Formula, System, Functional, Remark, Result
"Si(100)-(2×1), with one Cl on each dimer atom", "etch step (*Si)2(*SiCl)Si• + C2F6(g) → (*Si)2(*SiCl)SiF + CF3(CF2)(g) (the dangling bond taking F from C2F6), 1.18 nm² cell", r2SCAN+rVV10, -, length of the new Si-F bond in the product 1.60 Å
F/α-cristobalite SiO2(101) at a coverage of 4.9 nm⁻², "etch step (*O)2SiF2 + HF(g) + HF(g) → (*O)SiF3 + *OH + HF(g) (HF breaking the Si-O back bond, with a second HF as the proton's relay; once the site has reacted with 1 HF), simulation box with 1.63 nm² in-plane area", r2SCAN+rVV10, -, length of the new Si-F bond in the product 1.58 Å; length of the new O-H bond in the product 0.96 Å
β-Si3N4(0001) with OH and NH coverages of 6.0 and 6.0 nm⁻², "etch step (*N)2(*NH)Si(OH) + HF(g) → (*N)2SiF(OH)···*NH2 (HF adding across the Si-N back bond (to *NH), with a neighbouring group of the surface as the proton's relay), simulation box with 1.50 nm² in-plane area", r2SCAN+rVV10, "the surface is metastable, as it has a lower form", length of the new Si-F bond in the product 1.75 Å; length of the new O-H bond in the product 0.96 Å; length of the new N-H bond in the product 1.03 Å